## chlorinated α-Al2O3(0001), with 5.1 terminal Cl and 5.1 bridging OH per nm², etch step *AlCl + HF(g) → *AlCl-F + H (on 1 O) (HF splitting its H-F bond), 1.37 nm² cell
r2SCAN+rVV10 results
bond length d_Al–F in the product for the bond formed in the reaction: 1.78 Å